Computed values

La4MnFeCo2Si4 (space group No. 121) | WC (remark: doubtful: it includes the strain energy of another functional's geometry) | ΔHf -0.64 eV per atom
Al4P2S3 (space group No. 187) | PBE | ΔHf -0.48 eV per atom
ThPt2Si2 (space group No. 129) | PBEsol | ΔHf -1.18 eV per atom
ZrBr (space group No. 166) | PET-OMat-S (machine-learned potential) (remark: doubtful: it includes the strain energy of another functional's geometry) | ΔHf -1.11 eV per atom
Li3InGa (space group No. 160) | PET-OMat-S (machine-learned potential) | ΔHf -0.31 eV per atom
CaTiO3 (space group Imma) | PBE | ΔHf -3.16 eV per atom; vs expt.: CaTiO3 (monoclinic): formation enthalpy -1662 kJ/mol, or -3.445 eV/atom
Cs3NbAl2C3 (space group No. 189) | PBEsol (remark: doubtful: it includes the strain energy of another functional's geometry) | ΔHf 0.56 eV per atom
BaSiGe (space group No. 109) | PET-MAD-S 1.6 (machine-learned potential) | ΔHf -0.49 eV per atom
Sc4AlGaN6 (space group No. 65) | revTPSS | ΔHf -1.49 eV per atom
LaTiO3 (space group No. 140) | r2SCAN | ΔHf -3.50 eV per atom
PdNi7Ge4Si4 (space group No. 6) | AM05 (remark: doubtful: it includes the strain energy of another functional's geometry) | ΔHf -0.47 eV per atom
GeBiSbTe4 (space group No. 160), two-dimensional (2D) nanosheet, 1 layer | r2SCAN (remark: doubtful: it includes the strain energy of another functional's geometry) | ΔHf -0.13 eV per atom
ScCl3, sheet | PBE | ΔHf -2.15 eV per atom
BaAg2S2 (space group No. 164) | MACE-MPA-0 (machine-learned potential) | ΔHf -0.88 eV per atom
Na2TaNbO6 (space group No. 5) | PBE | ΔHf -2.56 eV per atom
Bi4Sb3AsSe6Te6 (space group No. 6) | PET-OMat-S+D3(BJ) (machine-learned potential) | ΔHf -0.25 eV per atom